Formula, Space group, System, Functional, Calculated largest energy gap near the Fermi level [eV], Calculated ε(lowest unoccupied) − ε(highest occupied) [eV]
MgCdSSe, "Cm, No. 8", "neutral Se vacancy (next to 3 Cd and 1 Mg), 36-atom cell", HSE06, 2.458, 2.458